| Formula | Space group | System | Theory | Remark | Result | experimental value |
|---|---|---|---|---|---|---|
| full-Heusler AlMn2V | - | - | BLYP | doubtful | volume 12.7 Å³ per atom | - |
| cubic perovskite SrNbO3 | Pm-3m | -0.75% biaxial strain in the (110) plane | SevenNet-l3i5 (machine-learned potential) | - | energy relative to the unstrained cell 1.276 meV/atom; mean in-plane stress, positive in tension -2.006 GPa | - |
| AsMn2P | Pmc21 | (001) in-plane biaxial strain of +1.5% | GGA-PBE | - | longest distance from As to its first shell of neighbours 2.475 Å; strain normal to the (001) plane -0.915 % | - |
| α-tantalum | - | - | GGA-PBEsol | - | density of states within about 0.2 eV of the Fermi level 1.306 states/eV per atom; mean Fermi velocity 6.127 10⁵ m/s; shear modulus (Hill average) 70.36 GPa; Young's modulus (Hill average) 189.8 GPa; elastic constant C11 291.1 GPa; elastic constant C12 168.5 GPa | shear modulus 69 GPa (0 K), Young's modulus 186 GPa (wire), C11 260.9 GPa (single crystal, 298 K), C12 157 GPa (cubic, single crystal, 298 K, adiabatic) |